Relaxed structures from a DFT study of Zn substituting for Al at the coincidence interface of Al-terminated θ-CuAl2(001) with two sheets of graphene

They can include metastable forms and reference structures, such as a clean host or a free molecule. Learned potentials proposed many of the starting structures, and made any amorphous part.

A periodic cell (Al59C80Cu30Zn), relaxed in r2SCAN+rVV10 with the first 58 atoms held:
170
Lattice="5.9905 5.9905 0 -11.981 5.9905 0 -0.4196 -0.4196 19.7198" pbc="T T T"
C -1.664 1.918 14.944
C -3.055 2.309 14.935
C 0.729 2.502 14.941
C -0.66 2.914 14.92
C -5.859 3.106 14.927
C -7.25 3.51 14.918
C -1.061 4.307 14.917
C -2.451 4.716 14.936
C -7.655 4.902 14.927
C -9.041 5.315 14.938
C -0.06 5.302 14.94
C -5.254 5.507 14.93
C 3.722 5.499 14.941
C 2.335 5.91 14.925
C -2.864 6.102 14.932
C -4.254 6.506 14.918
C -9.45 6.704 14.92
C -10.842 7.105 14.925
C 1.934 7.302 14.92
C -8.452 7.706 14.935
C 0.545 7.71 14.938
C -4.659 7.897 14.932
C -6.044 8.309 14.936
C -2.257 8.504 14.942
C -8.843 9.097 14.944
C -6.454 9.7 14.917
C -7.846 10.1 14.92
C -5.459 10.701 14.94
C -1.261 0.516 14.996
C 1.737 3.51 14.996
C -3.456 3.708 14.985
C -4.858 4.113 14.963
C 1.332 4.911 14.953
C -6.648 5.902 14.963
C -11.84 6.102 14.953
C -0.46 6.701 14.998
C -1.862 7.109 14.981
C -7.053 7.305 14.985
C -3.652 8.898 14.981
C -4.059 10.301 14.998
Cu -1.098 0.675 17.244
Cu 1.895 3.673 17.244
Cu -3.961 3.789 17.232
Cu -6.971 6.799 17.232
Cu -0.973 6.787 17.231
Cu -3.974 9.788 17.231
Al -3.086 1.701 18.49
Al -6.033 2.825 18.484
Al -0.11 2.755 18.494
Al -7.935 4.728 18.484
Al -1.942 4.727 18.487
Al 3.975 4.66 18.494
Al -10.982 5.792 18.486
Al -4.933 5.828 18.483
Al 1.022 5.769 18.486
Al -9.06 7.675 18.49
Al -3.03 7.73 18.478
Al -6.034 8.819 18.487
Al 1.434 2.112 1.115
Al -1.546 3.215 1.099
Al -5.63 5.135 1.088
Al 0.341 5.121 1.109
Al -8.629 6.229 1.101
Al -2.637 6.232 1.101
Al 3.328 6.206 1.112
Al -4.53 8.126 1.102
Al 1.458 8.124 1.103
Al -7.544 9.214 1.1
Al -1.533 9.226 1.107
Al -5.643 11.105 1.111
Cu -0.61 1.171 2.298
Cu -3.585 4.179 2.282
Cu 2.387 4.165 2.298
Cu -6.583 7.176 2.285
Cu -0.59 7.172 2.289
Cu -3.588 10.172 2.292
Al -2.632 2.143 3.478
Al -5.619 3.211 3.479
Al 0.361 3.203 3.493
Al -7.551 5.146 3.479
Al -1.556 5.142 3.479
Al 4.419 5.136 3.495
Al -10.549 6.208 3.48
Al -4.553 6.208 3.465
Al 1.434 6.205 3.481
Al -8.623 8.133 3.478
Al -2.625 8.137 3.472
Al -5.623 9.207 3.478
Cu -0.601 1.179 4.696
Cu -3.589 4.176 4.677
Cu 2.389 4.175 4.696
Cu -6.593 7.175 4.679
Cu -0.599 7.173 4.686
Cu -3.591 10.171 4.688
Al -1.546 3.232 5.847
Al -5.649 5.125 5.813
Al -2.65 6.222 5.841
Al -4.539 8.114 5.836
Al -7.536 9.226 5.842
Al -1.544 9.225 5.835
Al -5.64 11.117 5.847
Al -4.555 2.143 5.865
Al 1.454 2.123 5.858
Al 0.341 5.132 5.853
Al -8.624 6.211 5.875
Al 3.338 6.227 5.858
Cu -3.604 4.177 7.128
Cu -6.582 7.194 7.112
Cu -0.606 7.19 7.145
Cu -3.601 10.154 7.127
Cu -0.596 1.185 7.153
Cu 2.397 4.181 7.153
Al -2.68 2.108 8.103
Al -5.748 3.347 8.079
Al 0.298 3.284 8.096
Zn -7.537 5.146 8.134
Al -1.547 5.124 8.114
Al 4.501 5.074 8.095
Al -10.492 6.239 8.105
Al -4.558 6.222 8.106
Al 1.472 6.264 8.107
Al -8.659 8.088 8.1
Al -2.708 8.074 8.086
Al -5.638 9.219 8.122
C -1.149 0.621 11.622
C -2.541 1.024 11.619
C -0.146 1.625 11.619
C -2.946 2.418 11.611
C -4.34 2.823 11.611
C -0.55 3.017 11.617
C -1.942 3.421 11.612
C -7.139 3.617 11.624
C 1.846 3.616 11.621
C -8.531 4.02 11.616
C 0.454 4.021 11.619
C -4.744 4.216 11.62
C -6.136 4.619 11.626
C 2.85 4.619 11.619
C -2.347 4.814 11.609
C -3.741 5.219 11.617
C -8.936 5.413 11.607
C 0.05 5.413 11.613
C -10.329 5.818 11.607
C -1.343 5.818 11.609
C -6.54 6.012 11.618
C 2.447 6.012 11.617
C -7.933 6.416 11.608
C 1.053 6.417 11.608
C -4.144 6.611 11.621
C -5.537 7.015 11.615
C -10.734 7.212 11.616
C -1.748 7.212 11.618
C -3.141 7.615 11.623
C -8.338 7.81 11.609
C 0.648 7.81 11.61
C -9.732 8.214 11.618
C -0.745 8.215 11.618
C -5.942 8.408 11.607
C -7.334 8.813 11.611
C -3.544 9.008 11.617
C -4.938 9.412 11.607
C -7.739 10.206 11.617
C -5.342 10.805 11.612
C -6.735 11.209 11.618
Cu -1.041 0.731 19.62
Cu 1.95 3.73 19.621
Cu -3.997 3.766 19.605
Cu -6.995 6.764 19.606
Cu -1.004 6.763 19.61
Cu -3.997 9.756 19.612

A periodic cell (Al59C80Cu30Zn), relaxed in r2SCAN+rVV10 with the first 58 atoms held:
170
Lattice="5.9905 5.9905 0 -11.981 5.9905 0 -0.4196 -0.4196 19.7198" pbc="T T T"
C -1.664 1.918 14.944
C -3.055 2.309 14.935
C 0.729 2.502 14.941
C -0.66 2.914 14.92
C -5.859 3.106 14.927
C -7.25 3.51 14.918
C -1.061 4.307 14.917
C -2.451 4.716 14.936
C -7.655 4.902 14.927
C -9.041 5.315 14.938
C -0.06 5.302 14.94
C -5.254 5.507 14.93
C 3.722 5.499 14.941
C 2.335 5.91 14.925
C -2.864 6.102 14.932
C -4.254 6.506 14.918
C -9.45 6.704 14.92
C -10.842 7.105 14.925
C 1.934 7.302 14.92
C -8.452 7.706 14.935
C 0.545 7.71 14.938
C -4.659 7.897 14.932
C -6.044 8.309 14.936
C -2.257 8.504 14.942
C -8.843 9.097 14.944
C -6.454 9.7 14.917
C -7.846 10.1 14.92
C -5.459 10.701 14.94
C -1.261 0.516 14.996
C 1.737 3.51 14.996
C -3.456 3.708 14.985
C -4.858 4.113 14.963
C 1.332 4.911 14.953
C -6.648 5.902 14.963
C -11.84 6.102 14.953
C -0.46 6.701 14.998
C -1.862 7.109 14.981
C -7.053 7.305 14.985
C -3.652 8.898 14.981
C -4.059 10.301 14.998
Cu -1.098 0.675 17.244
Cu 1.895 3.673 17.244
Cu -3.961 3.789 17.232
Cu -6.971 6.799 17.232
Cu -0.973 6.787 17.231
Cu -3.974 9.788 17.231
Al -3.086 1.701 18.49
Al -6.033 2.825 18.484
Al -0.11 2.755 18.494
Al -7.935 4.728 18.484
Al -1.942 4.727 18.487
Al 3.975 4.66 18.494
Al -10.982 5.792 18.486
Al -4.933 5.828 18.483
Al 1.022 5.769 18.486
Al -9.06 7.675 18.49
Al -3.03 7.73 18.478
Al -6.034 8.819 18.487
Al 1.434 2.112 1.116
Al -1.544 3.213 1.101
Al -5.631 5.132 1.086
Al 0.345 5.121 1.113
Al -8.631 6.23 1.098
Al -2.636 6.229 1.101
Al 3.331 6.204 1.117
Al -4.53 8.126 1.101
Al 1.46 8.12 1.099
Al -7.545 9.215 1.102
Al -1.532 9.227 1.105
Al -5.642 11.108 1.113
Cu -0.607 1.17 2.307
Cu -3.586 4.174 2.278
Cu 2.39 4.163 2.307
Cu -6.585 7.176 2.278
Cu -0.588 7.172 2.289
Cu -3.588 10.172 2.29
Al -2.628 2.139 3.482
Al -5.623 3.215 3.472
Al 0.367 3.199 3.504
Al -7.546 5.142 3.473
Al -1.553 5.136 3.471
Al 4.421 5.138 3.504
Al -10.549 6.206 3.487
Al -4.553 6.206 3.462
Al 1.436 6.201 3.487
Al -8.622 8.133 3.483
Al -2.621 8.14 3.474
Al -5.624 9.206 3.472
Cu -0.595 1.176 4.712
Cu -3.59 4.173 4.667
Cu 2.396 4.175 4.711
Cu -6.586 7.171 4.669
Cu -0.597 7.176 4.683
Cu -3.585 10.164 4.684
Al -4.532 2.128 5.834
Al -1.544 3.232 5.846
Al -5.641 5.122 5.829
Al -8.632 6.23 5.836
Al -2.647 6.228 5.816
Al -4.53 8.114 5.818
Al -7.526 9.214 5.848
Al 1.446 2.137 5.886
Al 0.346 5.13 5.857
Al 3.356 6.215 5.886
Al -1.548 9.209 5.873
Al -5.633 11.11 5.859
Cu -3.595 4.186 7.109
Cu -6.573 7.165 7.113
Cu -0.584 7.176 7.12
Cu -3.584 10.178 7.121
Cu -0.593 1.181 7.182
Cu 2.4 4.177 7.181
Al -2.683 2.13 8.109
Al -5.653 3.256 8.094
Al 0.247 3.33 8.093
Al 4.547 5.021 8.095
Al -7.496 5.101 8.091
Al -1.594 5.188 8.142
Al -10.473 6.245 8.113
Al -4.474 6.281 8.079
Al 1.473 6.274 8.113
Al -8.631 8.083 8.112
Zn -2.684 8.082 8.103
Al -5.577 9.17 8.14
C -1.27 0.51 11.619
C -0.267 1.513 11.617
C -3.067 2.306 11.61
C -4.461 2.711 11.61
C -0.671 2.906 11.614
C -2.064 3.31 11.61
C -7.261 3.505 11.621
C 1.725 3.505 11.619
C 0.332 3.909 11.615
C -4.865 4.104 11.619
C -6.258 4.508 11.626
C 2.729 4.508 11.617
C -2.469 4.703 11.606
C -3.862 5.107 11.614
C -9.057 5.301 11.608
C -0.072 5.302 11.611
C -10.451 5.707 11.605
C -1.465 5.707 11.605
C -6.661 5.9 11.619
C 2.325 5.9 11.613
C -8.054 6.305 11.61
C 0.931 6.305 11.605
C -4.265 6.5 11.617
C -5.658 6.904 11.615
C 3.328 6.904 11.617
C -10.856 7.1 11.613
C -1.87 7.1 11.614
C -3.262 7.504 11.62
C -8.46 7.698 11.61
C 0.526 7.699 11.608
C -9.853 8.103 11.617
C -0.866 8.103 11.615
C -6.063 8.296 11.607
C -7.456 8.702 11.61
C -3.665 8.896 11.615
C -5.059 9.301 11.605
C -2.662 9.899 11.615
C -7.86 10.094 11.614
C -5.464 10.694 11.611
C -6.856 11.098 11.615
Cu -1.041 0.731 19.623
Cu 1.951 3.73 19.624
Cu -3.997 3.765 19.603
Cu -6.995 6.764 19.603
Cu -1.005 6.762 19.61
Cu -3.998 9.755 19.611

A periodic cell (Al59C80Cu30Zn), relaxed in r2SCAN+rVV10 with the first 58 atoms held:
170
Lattice="5.9905 5.9905 0 -11.981 5.9905 0 -0.4196 -0.4196 19.7198" pbc="T T T"
C -1.664 1.918 14.944
C -3.055 2.309 14.935
C 0.729 2.502 14.941
C -0.66 2.914 14.92
C -5.859 3.106 14.927
C -7.25 3.51 14.918
C -1.061 4.307 14.917
C -2.451 4.716 14.936
C -7.655 4.902 14.927
C -9.041 5.315 14.938
C -0.06 5.302 14.94
C -5.254 5.507 14.93
C 3.722 5.499 14.941
C 2.335 5.91 14.925
C -2.864 6.102 14.932
C -4.254 6.506 14.918
C -9.45 6.704 14.92
C -10.842 7.105 14.925
C 1.934 7.302 14.92
C -8.452 7.706 14.935
C 0.545 7.71 14.938
C -4.659 7.897 14.932
C -6.044 8.309 14.936
C -2.257 8.504 14.942
C -8.843 9.097 14.944
C -6.454 9.7 14.917
C -7.846 10.1 14.92
C -5.459 10.701 14.94
C -1.261 0.516 14.996
C 1.737 3.51 14.996
C -3.456 3.708 14.985
C -4.858 4.113 14.963
C 1.332 4.911 14.953
C -6.648 5.902 14.963
C -11.84 6.102 14.953
C -0.46 6.701 14.998
C -1.862 7.109 14.981
C -7.053 7.305 14.985
C -3.652 8.898 14.981
C -4.059 10.301 14.998
Cu -1.098 0.675 17.244
Cu 1.895 3.673 17.244
Cu -3.961 3.789 17.232
Cu -6.971 6.799 17.232
Cu -0.973 6.787 17.231
Cu -3.974 9.788 17.231
Al -3.086 1.701 18.49
Al -6.033 2.825 18.484
Al -0.11 2.755 18.494
Al -7.935 4.728 18.484
Al -1.942 4.727 18.487
Al 3.975 4.66 18.494
Al -10.982 5.792 18.486
Al -4.933 5.828 18.483
Al 1.022 5.769 18.486
Al -9.06 7.675 18.49
Al -3.03 7.73 18.478
Al -6.034 8.819 18.487
Al 1.434 2.107 1.115
Al -1.547 3.215 1.099
Al -5.632 5.133 1.087
Al 0.341 5.118 1.109
Al -8.633 6.229 1.1
Al -2.638 6.229 1.099
Al 3.328 6.203 1.115
Al -4.533 8.124 1.101
Al 1.458 8.122 1.099
Al -7.542 9.215 1.103
Al -1.533 9.225 1.104
Al -5.641 11.108 1.111
Cu -0.61 1.17 2.3
Cu -3.588 4.176 2.281
Cu 2.389 4.158 2.302
Cu -6.588 7.175 2.284
Cu -0.592 7.171 2.284
Cu -3.589 10.17 2.285
Al -2.638 2.139 3.475
Al -5.624 3.21 3.469
Al 0.361 3.2 3.494
Al -7.551 5.143 3.471
Al -1.558 5.136 3.471
Al 4.421 5.137 3.499
Al -10.57 6.186 3.507
Al -4.558 6.204 3.463
Al 1.433 6.197 3.477
Al -8.631 8.121 3.486
Al -2.629 8.128 3.461
Al -5.623 9.206 3.475
Cu -0.618 1.189 4.699
Cu -3.596 4.172 4.673
Cu 2.393 4.167 4.703
Cu -6.59 7.171 4.678
Cu -0.602 7.167 4.675
Cu -3.576 10.147 4.676
Al -4.547 2.122 5.835
Al -1.546 3.239 5.847
Al -5.642 5.127 5.826
Al 0.35 5.129 5.845
Al -8.647 6.216 5.83
Al -2.65 6.213 5.83
Al -4.54 8.109 5.828
Al -1.528 9.217 5.832
Zn -5.677 11.069 5.799
Al 1.435 2.121 5.86
Al 3.339 6.215 5.865
Al -7.524 9.224 5.859
Cu -0.617 1.214 7.148
Cu -3.594 4.171 7.118
Cu -6.592 7.181 7.129
Cu -0.606 7.179 7.122
Cu -3.558 10.142 7.108
Cu 2.417 4.171 7.166
Al -2.715 2.09 8.091
Al -5.667 3.262 8.088
Al 0.306 3.299 8.095
Al -7.505 5.112 8.089
Al -1.544 5.128 8.108
Al 4.542 5.087 8.076
Al -10.566 6.165 8.059
Al -4.535 6.224 8.093
Al 1.445 6.239 8.116
Al -8.721 8.018 8.079
Al -2.698 8.059 8.069
Al -5.613 9.238 8.095
C -1.248 0.571 11.617
C -2.641 0.974 11.615
C 1.147 1.171 11.611
C -0.245 1.575 11.614
C 2.15 2.174 11.614
C -3.046 2.367 11.608
C -4.439 2.773 11.609
C -0.65 2.967 11.613
C -2.042 3.371 11.608
C -7.239 3.566 11.624
C 1.747 3.566 11.617
C -8.631 3.97 11.617
C 0.354 3.97 11.616
C -4.844 4.165 11.618
C 4.143 4.165 11.612
C -6.236 4.569 11.626
C 2.75 4.569 11.615
C -2.447 4.764 11.606
C -3.84 5.169 11.614
C 5.146 5.169 11.614
C -9.036 5.363 11.608
C -0.05 5.363 11.612
C -10.429 5.768 11.605
C -1.443 5.768 11.607
C -6.64 5.962 11.618
C 2.347 5.961 11.613
C -8.033 6.366 11.608
C 0.953 6.366 11.606
C -4.244 6.561 11.618
C -5.637 6.965 11.614
C -1.848 7.161 11.617
C -3.24 7.565 11.623
C -8.438 7.76 11.607
C 0.548 7.76 11.608
C -0.845 8.165 11.617
C -6.042 8.358 11.606
C -7.434 8.763 11.607
C -3.644 8.957 11.617
C -5.038 9.362 11.607
C -5.442 10.755 11.611
Cu -1.042 0.731 19.62
Cu 1.951 3.729 19.623
Cu -3.999 3.766 19.604
Cu -6.995 6.764 19.605
Cu -1.005 6.762 19.608
Cu -3.997 9.755 19.608

A periodic cell (Al59C80Cu30Zn), relaxed in r2SCAN+rVV10 with the first 58 atoms held:
170
Lattice="5.9905 5.9905 0 -11.981 5.9905 0 -0.4196 -0.4196 19.7198" pbc="T T T"
C -1.664 1.918 14.944
C -3.055 2.309 14.935
C 0.729 2.502 14.941
C -0.66 2.914 14.92
C -5.859 3.106 14.927
C -7.25 3.51 14.918
C -1.061 4.307 14.917
C -2.451 4.716 14.936
C -7.655 4.902 14.927
C -9.041 5.315 14.938
C -0.06 5.302 14.94
C -5.254 5.507 14.93
C 3.722 5.499 14.941
C 2.335 5.91 14.925
C -2.864 6.102 14.932
C -4.254 6.506 14.918
C -9.45 6.704 14.92
C -10.842 7.105 14.925
C 1.934 7.302 14.92
C -8.452 7.706 14.935
C 0.545 7.71 14.938
C -4.659 7.897 14.932
C -6.044 8.309 14.936
C -2.257 8.504 14.942
C -8.843 9.097 14.944
C -6.454 9.7 14.917
C -7.846 10.1 14.92
C -5.459 10.701 14.94
C -1.261 0.516 14.996
C 1.737 3.51 14.996
C -3.456 3.708 14.985
C -4.858 4.113 14.963
C 1.332 4.911 14.953
C -6.648 5.902 14.963
C -11.84 6.102 14.953
C -0.46 6.701 14.998
C -1.862 7.109 14.981
C -7.053 7.305 14.985
C -3.652 8.898 14.981
C -4.059 10.301 14.998
Cu -1.098 0.675 17.244
Cu 1.895 3.673 17.244
Cu -3.961 3.789 17.232
Cu -6.971 6.799 17.232
Cu -0.973 6.787 17.231
Cu -3.974 9.788 17.231
Al -3.086 1.701 18.49
Al -6.033 2.825 18.484
Al -0.11 2.755 18.494
Al -7.935 4.728 18.484
Al -1.942 4.727 18.487
Al 3.975 4.66 18.494
Al -10.982 5.792 18.486
Al -4.933 5.828 18.483
Al 1.022 5.769 18.486
Al -9.06 7.675 18.49
Al -3.03 7.73 18.478
Al -6.034 8.819 18.487
Al 1.436 2.11 1.112
Al -1.545 3.217 1.099
Al -5.631 5.132 1.091
Al 0.344 5.12 1.109
Al -8.626 6.23 1.102
Al -2.635 6.233 1.102
Al 3.331 6.205 1.113
Al -4.527 8.127 1.103
Al 1.461 8.125 1.102
Al -7.542 9.214 1.1
Al -1.535 9.223 1.108
Al -5.643 11.107 1.109
Cu -0.606 1.171 2.297
Cu -3.586 4.184 2.284
Cu 2.391 4.164 2.299
Cu -6.578 7.175 2.285
Cu -0.588 7.173 2.287
Cu -3.588 10.173 2.288
Al -2.627 2.147 3.475
Al -5.62 3.211 3.477
Al 0.366 3.203 3.491
Al -7.55 5.143 3.478
Al -1.552 5.14 3.473
Al 4.424 5.137 3.491
Al -10.546 6.213 3.476
Al -4.541 6.22 3.471
Al 1.443 6.205 3.475
Al -8.615 8.135 3.478
Al -2.604 8.158 3.497
Al -5.62 9.206 3.475
Cu -0.595 1.18 4.696
Cu -3.59 4.181 4.676
Cu 2.4 4.176 4.698
Cu -6.581 7.172 4.68
Cu -0.579 7.159 4.679
Cu -3.603 10.182 4.681
Al -4.531 2.126 5.834
Al -1.547 3.228 5.842
Al -5.654 5.109 5.834
Al 0.349 5.116 5.846
Al -8.636 6.229 5.838
Al -2.637 6.232 5.826
Al -4.531 8.126 5.832
Al -7.534 9.211 5.847
Zn -1.504 9.254 5.795
Al -5.65 11.114 5.847
Al 1.449 2.138 5.866
Al 3.357 6.219 5.863
Cu -3.608 4.178 7.122
Cu -0.579 7.148 7.115
Cu -6.582 7.153 7.131
Cu -3.613 10.179 7.117
Cu -0.592 1.181 7.156
Cu 2.397 4.178 7.158
Al -2.62 8.14 8.036
Al -2.669 2.124 8.106
Al -5.684 3.232 8.076
Al 0.282 3.293 8.093
Al -7.519 5.066 8.072
Al -1.566 5.126 8.111
Al 4.502 5.068 8.1
Al -10.484 6.258 8.099
Al -4.466 6.288 8.064
Al 1.495 6.27 8.095
Al -8.645 8.091 8.109
Al -5.647 9.209 8.108
C -1.269 0.516 11.62
C -0.266 1.519 11.618
C -3.066 2.312 11.611
C -4.459 2.717 11.61
C -0.669 2.912 11.616
C -2.062 3.316 11.61
C -7.259 3.511 11.623
C 1.727 3.511 11.62
C 0.334 3.915 11.616
C -4.864 4.11 11.617
C -6.256 4.514 11.625
C 2.73 4.514 11.618
C -2.467 4.708 11.606
C -3.86 5.113 11.612
C -9.056 5.308 11.607
C -0.07 5.308 11.611
C -10.449 5.712 11.605
C -1.463 5.712 11.605
C -6.66 5.906 11.617
C 2.327 5.906 11.615
C -8.053 6.311 11.608
C 0.933 6.311 11.606
C -4.264 6.506 11.615
C -5.657 6.91 11.612
C 3.33 6.909 11.619
C -10.854 7.106 11.613
C -1.868 7.106 11.615
C -3.26 7.51 11.62
C -8.458 7.704 11.609
C 0.528 7.704 11.608
C -9.851 8.109 11.617
C -0.865 8.109 11.616
C -6.061 8.303 11.606
C -7.454 8.708 11.61
C -3.664 8.902 11.615
C -5.057 9.307 11.605
C -2.661 9.905 11.616
C -7.858 10.1 11.615
C -5.462 10.7 11.61
C -6.855 11.104 11.616
Cu -1.041 0.732 19.62
Cu 1.952 3.73 19.621
Cu -3.998 3.767 19.606
Cu -6.994 6.764 19.606
Cu -1.004 6.762 19.609
Cu -3.997 9.756 19.61

A slab (Al59C80Cu30Zn), relaxed in r2SCAN+rVV10 with the first 58 atoms held:
170
Lattice="5.9905 5.9905 0 -11.981 5.9905 0 0 0 29.23" pbc="T T F"
C -1.664 1.918 9.841
C -3.055 2.309 9.832
C 0.729 2.502 9.838
C -0.66 2.914 9.816
C -5.859 3.106 9.823
C -1.061 4.307 9.814
C -2.451 4.716 9.832
C -7.655 4.902 9.823
C 1.332 4.911 9.85
C -9.041 5.315 9.835
C -0.06 5.302 9.836
C -5.254 5.507 9.826
C 3.722 5.499 9.838
C 2.335 5.91 9.822
C -11.84 6.102 9.85
C -2.864 6.102 9.829
C -4.254 6.506 9.815
C -9.45 6.704 9.817
C -10.842 7.105 9.822
C 1.934 7.302 9.817
C -8.452 7.706 9.832
C 0.545 7.71 9.835
C -4.659 7.897 9.829
C -6.044 8.309 9.832
C -2.257 8.504 9.838
C -8.843 9.097 9.841
C -1.26 9.5 9.814
C -6.454 9.7 9.814
C -7.846 10.1 9.816
C -5.459 10.701 9.836
C 1.737 3.51 9.893
C -3.456 3.708 9.882
C -4.858 4.113 9.86
C -6.648 5.902 9.86
C 4.729 6.506 9.893
C -0.46 6.701 9.895
C -1.862 7.109 9.878
C -7.053 7.305 9.882
C -3.652 8.898 9.878
C -4.059 10.301 9.895
Cu -1.098 0.675 12.141
Cu 1.895 3.673 12.141
Cu -3.961 3.789 12.129
Cu -6.971 6.799 12.129
Cu -0.973 6.787 12.128
Cu -3.974 9.788 12.128
Al -3.086 1.701 13.387
Al -0.11 2.755 13.391
Al -7.935 4.728 13.38
Al -1.942 4.727 13.384
Al 3.975 4.66 13.391
Al -10.982 5.792 13.383
Al -4.933 5.828 13.38
Al 1.022 5.769 13.383
Al -9.06 7.675 13.387
Al -3.03 7.73 13.375
Al -6.034 8.819 13.384
Al -0.043 8.815 13.38
C -0.209 1.533 6.487
C -3.009 2.328 6.487
C -4.402 2.732 6.487
C -0.613 2.927 6.486
C -2.006 3.33 6.486
C 1.783 3.526 6.488
C 0.39 3.929 6.487
C -4.806 4.125 6.487
C -6.2 4.529 6.487
C 2.786 4.529 6.487
C -2.41 4.724 6.487
C -3.803 5.128 6.487
C -8.999 5.323 6.486
C -0.014 5.323 6.487
C -10.393 5.727 6.486
C -1.407 5.727 6.488
C -6.603 5.922 6.487
C 2.382 5.922 6.486
C -7.997 6.326 6.487
C 0.989 6.326 6.486
C -4.207 6.521 6.486
C 4.779 6.521 6.488
C -5.601 6.925 6.487
C 3.385 6.925 6.487
C -10.797 7.12 6.486
C -1.811 7.12 6.489
C -3.205 7.524 6.488
C -8.4 7.72 6.487
C 0.585 7.719 6.487
C -9.794 8.123 6.487
C -0.808 8.123 6.487
C -6.004 8.319 6.487
C -7.398 8.722 6.486
C -3.608 8.918 6.489
C -5.001 9.321 6.487
C -1.212 9.517 6.486
C -2.605 9.92 6.487
C -7.801 10.116 6.486
C -5.405 10.715 6.487
C -6.799 11.118 6.487
Cu -1.04 0.732 14.518
Cu 1.951 3.731 14.52
Cu -3.998 3.765 14.503
Cu -6.994 6.763 14.5
Cu -1.005 6.763 14.509
Cu -3.998 9.755 14.508
Al 1.016 1.693 15.72
Al -1.964 2.795 15.706
Al -6.049 4.713 15.695
Al -0.076 4.704 15.719
Al -9.049 5.808 15.704
Al -3.053 5.808 15.71
Al 2.912 5.786 15.721
Al -4.948 7.704 15.707
Al 1.037 7.703 15.709
Al -7.964 8.793 15.706
Al -1.951 8.805 15.713
Al -6.062 10.688 15.716
Cu -1.026 0.752 16.919
Cu 1.97 3.745 16.92
Cu -4.005 3.756 16.9
Cu -7.003 6.754 16.895
Cu -1.009 6.754 16.911
Cu -4.005 9.75 16.908
Al -3.044 1.723 18.097
Al -0.054 2.782 18.113
Al -7.966 4.721 18.089
Al -1.977 4.722 18.094
Al 4.003 4.718 18.11
Al -10.971 5.782 18.098
Al -4.975 5.783 18.084
Al 1.013 5.781 18.101
Al -9.036 7.714 18.093
Al -3.038 7.72 18.095
Al -6.037 8.781 18.088
Al -0.048 8.783 18.095
Cu -1.012 0.755 19.32
Cu -4.008 3.753 19.293
Cu 1.979 3.756 19.32
Cu -7.005 6.75 19.286
Cu -1.015 6.756 19.308
Cu -4.002 9.745 19.303
Al -4.95 7.693 20.445
Al 1.032 1.715 20.492
Al -1.959 2.809 20.471
Al -6.057 4.705 20.463
Al -0.071 4.708 20.482
Al -9.048 5.81 20.462
Al -3.067 5.809 20.455
Al 2.935 5.8 20.498
Al 1.036 7.701 20.469
Al -7.941 8.794 20.466
Al -1.966 8.789 20.507
Al -6.053 10.689 20.478
Cu -4.011 3.765 21.733
Cu -6.995 6.748 21.726
Cu -1.005 6.753 21.747
Cu -4.005 9.765 21.735
Cu -1.01 0.755 21.777
Cu 1.986 3.761 21.775
Al -3.089 1.707 22.727
Al -0.131 2.869 22.715
Al 4.12 4.611 22.705
Al -7.918 4.688 22.715
Al -1.975 4.726 22.739
Al -10.891 5.836 22.719
Al 1.063 5.849 22.725
Al -4.902 5.855 22.718
Al -9.05 7.682 22.726
Zn -3.122 7.662 22.712
Al -0.088 8.832 22.719
Al -5.999 8.754 22.754
